Simulation summary

(110) surface of diamond covered with hydrogen except at the reaction site, reaction C2H4(g) → C2H4* (addition to dangling bonds; one C atom bonds to each site) at two top atoms that face each other across a trough (bare C and bare C), surface supercell of 1.07 nm² | r2SCAN+rVV10 | zero-point correction to the activation barrier (from the adsorbed state) 0.03 eV | zero-point correction to the transition-state energy (relative to the separated reactants) 0.04 eV | zero-point correction to the adsorption energy before reaction 0.00 eV | zero-point correction to the reaction energy (from the separated reactants to the product) 0.28 eV
CoSi2(111) (bare, Si-Co-Si termination), C atom (bonded to 3 H and N; one of 2 alike) of intact adsorbed SiH3(NMe2), coverage = 0.91/nm2 | r2SCAN ΔSCF on r2SCAN+rVV10 geometries (remark: not checked against measurements; at best metastable, as a reacted form is lower) | core-level C 1s binding-energy shift (relative to C bonded to 3 H and N in gaseous SiH3(NMe2), after adding the adsorbate-free surface's work function) -0.48 eV | initial-state part of the C 1s shift (relative to C bonded to 3 H and N in gaseous SiH3(NMe2), after adding the adsorbate-free surface's work function) 1.77 eV | final-state (screening) part of the C 1s shift (relative to C bonded to 3 H and N in gaseous SiH3(NMe2), after adding the adsorbate-free surface's work function) -2.25 eV
cubic Y2O3 (Ia-3), Hf on Y's site, on the Y site with 6 O neighbours at a mean 2.28 Å, net spin 1 μB at charge 0 and 0 μB at charge -1, in a metastable form at charge -1 | DD-r2SCAN + one-dimensional multiphonon theory with HSE06 coupling (remark: a lower electronic state was found; such values missed their lab check badly, and real capture can be far faster) | direct multiphonon capture cross-section at 300 K (electron capture at charge 0) 1.4e-14 cm²
amorphous InGaZnO_x (In/Ga/Zn molar ratio 1/3/2), Zn atom (with a share of the trapped electrons; neighbours O at 1.97, 1.98 and 2.19 Å; nearest metal In at 2.62 Å; 2.77 Å from the defect) at interstitial H (charge -1; as a hydroxyl; nearest metals Zn at 2.4 Å, Ga at 2.4 Å, In at 2.7 Å, Zn at 2.8 Å and Zn at 2.8 Å) | r2SCAN (remark: not checked against measurements; a learned potential made the glass; metals trap two of the electrons, and in HSE06 such forms are almost never as stable as charge +1; without the cell's charged background, about 0.2 eV higher per unit of positive charge; with the core hole its sign may differ) | initial-state Zn 1s binding-energy shift (relative to its element's mean in the defect-free film) 0.66 eV | initial-state Zn 1s binding-energy shift (relative to the same atom without the defect) 0.48 eV
β-Ga2O3 (C2/m), F on O's site next to Li on Ga's site, charge +1, spin 1, on the Ga site with 4 O at a mean 1.84 Å and the O site with 3 Ga at a mean 1.91 Å, about Cs symmetry, nucleus: Ga with 6 O at 1.93 to 2.07 Å, 2.01 Å from the atom with the most spin, mean of 2 alike | r2SCAN on HSE06 geometries | net spin on the atom (in its Voronoi cell) -0.007 electrons
GB diffusion of H in the Σ5 (310)[001] symmetric tilt GB of fcc Au | r2SCAN (remark: this method missed its lab check) | energy of the substitutional H above the most stable state of H there 0.05 eV | energy of the interstitial H above the most stable state of H there 0.00 eV
reaction Sc(MeCp)3* → Sc(MeCp)2* + (MeCp)* on Al/Sc-terminated Al3Sc(111) precovered with 2.0 (MeCp) per nm², A = 2.03 nm² | optB88-vdW//rev-vdW-DF2 (remark: the same calculation in rev-vdW-DF2 missed its lab check on clean surfaces' barriers; the surface itself rearranges; the barrier may be too high, as the path starts above the reactants' lowest state; the layer rearranges into a higher form than its reference, and a lower one may exist; no saddle, and the path may rise further) | energy of the proposed path's top above the adsorbed reactant 0.46 eV
Rh(110) slab with a single Sc-for-Rh substitution at 4.0 Å depth | RPBE on rescaled rev-vdW-DF2 geometries (remark: the same calculation in rev-vdW-DF2 missed its lab check on pure metals; reference state: run without spin, though it may be magnetic) | segregation energy (from the like site 5.2 Å deep, negative if this site is favored) -0.12 eV
clean monoclinic HfO2(001) surface, Cl atom (bonded to Si, and to 2 Hf of the surface; one of 2 alike) of intact adsorbed Si2Cl6, coverage = 0.95/nm2 | HSE06 ΔSCF on r2SCAN+rVV10 geometries (remark: its lab check passed, but had no case like this; the surface is metastable, as it has a lower form; at best metastable, as a reacted form is lower) | core-level Cl 2p3/2 binding energy (from the vacuum level of the adsorbate-free surface, calibrated to one measured line) 204.73 eV
hydroxylated α-Al2O3(0001), with 15.3 bridging OH per nm², band of the O-H stretch of OH bonded to two Al (3 modes per cell) at the reacting site after the step O-H* + (O)2MoF4* → (O)3MoF3* + HF (earlier: MoF6 binds at O-H and loses F as HF, then the grafted group loses F as HF to another O-H), 1.4 nm² cell | r2SCAN+rVV10 (remark: such values missed their lab check in r2SCAN+rVV10; the product may have lower forms) | harmonic wavenumber of the band's lowest mode 3792 cm-1 | harmonic wavenumber of the band's highest mode 3830 cm-1 | harmonic wavenumber (as seen by a field normal to the surface) 3809 cm-1 | harmonic wavenumber (as seen by a field parallel to the surface) 3803 cm-1
aqueous cleavage of the Si-H bond of Si(OH)-H on an edge of a ten-atom cage cut from silicon and capped with H, as on a (100) face (a cluster model of silicon) by acid hydrolysis with H3O⁺, with 3 extra water molecules treated explicitly, 1 mol L⁻¹ etchant, direct pathway involving no adduct | ωB97M-V/SMD//B3LYP-D4 (remark: this method missed its lab check; the change with temperature is unreliable; probably too high, as the hydronium must stay beside the bond) | Gibbs energy barrier at 80 °C (largest rise from the reactants or any minimum reached first) 127.9 kJ/mol | log10 of the Eyring rate per bond in s⁻¹ (80 °C, 1 mol/L of etchant) -6.0 | Gibbs energy barrier at 160 °C (largest rise from the reactants or any minimum reached first) 142.7 kJ/mol | log10 of the Eyring rate per bond in s⁻¹ (160 °C, 1 mol/L of etchant) -4.3
diamond cubic Si (Fd-3m), S on Si's site next to Te on Si's site, in its lowest form at each charge | HSE06 | lowest principal value of the elastic dipole (positive if it expands the crystal) (charge +2, Fermi level at the valence band top) 3.3 eV | middle principal value of the elastic dipole (positive if it expands the crystal) (charge +2, Fermi level at the valence band top) 3.3 eV | highest principal value of the elastic dipole (positive if it expands the crystal) (charge +2, Fermi level at the valence band top) 17.7 eV